formula & symmetry & system & theory & remark & E$_{surf}$ [J m⁻²] & measured \\
\hline
fcc indium metal(331) surface & - & - & r2SCAN+rVV10 & - & 0.54 & In (phase not stated): mean surface energy 0.674 J/m² (high temperature, printed temperature unit doubtful) \\
Ni$_3$Ca$_2$Ge$_2$(101) surface & Pmma & no spin & DFT-r2SCAN & - & 1.26 & - \\
Al$_2$Ti$_5$C$_2$N(01$\bar{1}$2) surface & R$\bar{3}$m & - & DFT-r2SCAN & - & 2.00 & - \\
Zn$_7$Hg$_8$AgO$_{16}$(01$\bar{1}$) surface & P$\bar{1}$ & - & DFT-r2SCAN & - & 0.30 & - \\
Sc$_2$SbS(110) surface & Pnma & - & r2SCAN+rVV10 & - & 1.15 & - \\
Ca$_8$N$_5$(100) surface & F$\bar{4}$3m & - & r2SCAN+rVV10 & - & 0.70 & - \\
In$_2$ZnGeN$_4$(110) surface & Pmn2$_1$ & - & DFT-r2SCAN & - & 1.42 & - \\
Ca7MgTi8O24 & I-4m2 & (110) surface & DFT-r2SCAN & - & 1.12 & - \\
tungsten hemiboride(101) surface & I4/mcm & - & DFT-r2SCAN & - & 3.51 & - \\
PdSe & P42/m & (111) surface & DFT-r2SCAN & - & 0.76 & - \\
Na4PbO4 & P-1 & (10-1) surface & DFT-r2SCAN & - & 0.59 & - \\
Ta18MoGe11 & C2 & (31-1) surface & DFT-r2SCAN & - & 1.78 & - \\
BeIn2SiN4 & I-42m & (101) surface & DFT-r2SCAN & - & 1.58 & - \\
CuBaSiTe$_3$(011) surface & Pc & - & DFT-r2SCAN & - & 0.23 & - \\
Nb$_{31}$CaN$_{32}$(100) surface & Pm$\bar{3}$m & - & DFT-r2SCAN & - & 1.06 & - \\
Nb$_5$Se$_4$(210) surface & I4/m & - & DFT-r2SCAN & perhaps lowered by a distortion & 0.70 & - \\
ScSeF(041) surface & Cmcm & - & DFT-r2SCAN & - & 0.46 & - \\
BaPr2PdO5 & P4/mbm & (111) surface & DFT-r2SCAN & may be polar & 1.44 & - \\
WZnN$_2$(0001) surface & P6$_3$/mmc & - & DFT-r2SCAN & - & 1.51 & - \\
Ge$_2$Te$_2$Se(010) surface & Cmc2$_1$ & - & r2SCAN+rVV10 & - & 0.36 & - \\
PtSi$_{64}$(10$\bar{1}$0) surface & R$\bar{3}$m & - & DFT-r2SCAN & may be polar & 1.51 & - \\
TiV4W & C2/m & (20-1) surface & DFT-r2SCAN & - & 2.58 & - \\
Bi$_2$SrO$_6$(2$\bar{1}$$\bar{1}$1) surface & P$\bar{3}$1m & - & DFT-r2SCAN & - & 0.81 & - \\
RhRu$_4$FeTi$_2$B$_2$(30$\bar{1}$) surface & P2/m & - & DFT-r2SCAN & - & 2.70 & - \\